Calculated properties

crystal	case	theory	result
otherwise H-terminated Si(001)-(2×1) with rebonded SB steps	reaction SiH3CH3(g) → SiH2CH3* + H* (dissociative adsorption; SiH2CH3 goes to the Ge atom and H to the Si atom) at two neighbouring rebonded atoms at a step's foot (bare Si and bare Ge), in-plane supercell area 4.73 nm²	r2SCAN+rVV10	interatomic distance of the newly created Si-Ge bond in the reaction product 2.38 Å; interatomic distance of the newly created H-Si bond in the reaction product 1.49 Å
clean Ge(001)-(2×1)	reaction SiH2Cl2(g) → SiHCl2* + H* (dissociative adsorption) at neighbouring atoms of two dimers in one row (bare Ge and bare Ge), in-plane supercell area 2.56 nm²	r2SCAN+rVV10	interatomic distance of the newly created Si-Ge bond in the reaction product 2.36 Å; interatomic distance of the newly created H-Ge bond in the reaction product 1.54 Å